compound & space group & case & theory & remark & result \\
\hline
Li$_2$LaTa$_2$O$_7$ & I4/mmm, No. 139 & (001)-oriented surface, outermost layer half a layer of Li, subsurface O & r²SCAN & - & workfunction 1.11 eV \\
K9Fe2S7 & P213 & (100) surface, ending in K over KS & r²SCAN+rVV10 & - & shift of the outer K atoms toward the vacuum, relative to the slab midplane -0.16 Å \\
ZrO2 & - & F migration by the vacancy mechanism, monoclinic, on O's site, paired with a vacancy of O, charge +3 & r²SCAN & The guest and the vacancy have formal charges of one sign, so they may repel, and be kept together only by the definition; this method missed its lab check & E$_{mig}$ (within the (1 0 0) plane) 1.24 eV \\
Cu$_2$ZnSnS$_4$ & Pmn2$_1$, No. 31 & (210)-oriented surface, outermost layer Cu$_2$ZnSnS$_4$, subsurface Cu$_2$ZnSnS$_4$, from the bulk band edges & HSE06 & - & EA 4.65 eV \\
CuP2Se & Pbca & N on Se's site & r²SCAN+rVV10 with HSE06 band edges & - & unpaired-spin count for q = 0 1; unpaired-spin count for q = -1 0.00 \\
Ba2NiPt & R3m & - & r²SCAN+rVV10 & - & Fermi-level density of states g(E$_F$) in the presence of SOC 0.53 per eV per atom \\
AgZnGaTe$_3$ & Cm, No. 8 & Zn-on-Ga antisite & r²SCAN+rVV10 with HSE06 band edges & - & (1-/0) acceptor level above the valence band 0.03 eV; (1-/0) acceptor level below the conduction band 0.94 eV \\
Sc$_2$TeS & R3m, No. 160 & (01$\bar{1}$2)-oriented surface, outermost layer Te, subsurface Sc & r²SCAN & - & workfunction 3.89 eV \\
Ba$_3$In$_2$P$_4$ & C2/c, No. 15 & vacant P site, Wyckoff site 8f, x = 0.16, y = 0.09, z = 0.57 & r²SCAN+rVV10 with HSE06 band edges & - & (2+/3+) triple donor level above the valence band 0.02 eV; (2+/3+) triple donor level below the conduction band 1.80 eV; (1+/2+) double donor level above the valence band 0.05 eV; (1+/2+) double donor level below the conduction band 1.77 eV; (0/1+) donor level above the valence band 0.94 eV; (0/1+) donor level below the conduction band 0.88 eV \\
Ba$_3$Ca$_2$Si$_2$N$_6$ & C2/c, No. 15 & (110)-oriented surface, outermost layer N, subsurface Ba, from the bulk band edges & HSE06 & - & E$_{vac}$ − E$_{VBM}$ 2.56 eV \\
TeSe$_2$ & R$\bar{3}$m, No. 166 & Nb incorporated on the Te sublattice & HSE06 & - & (0/1+) donor level above the valence band 0.41 eV; (0/1+) donor level below the conduction band 0.00 eV \\
RhSbAs & P2$_1$/c, No. 14 & Ge incorporated on the As sublattice, under the most favorable growth conditions for the defect & r²SCAN with HSE06 band edges & - & defect formation energy of the 0 charge state for E$_F$ at the valence band edge 0.54 eV; defect formation energy of the -1 charge state for E$_F$ at the valence band edge 0.54 eV \\